DFT results

According to AM05, monoclinic Au₃GaSn (#11) has a density of states within about 0.2 eV of the Fermi level of 0.347 states/eV per atom.
At the r²SCAN+rVV10 level, tetragonal MnCo₅Ga₄ (#123) (remark: doubtful) shows a density of states within about 0.2 eV of the Fermi level of 0.358 states/eV per atom, a spin polarisation near the Fermi level of 13.10 % and a largest spin moment on one atom of 3.352 μB.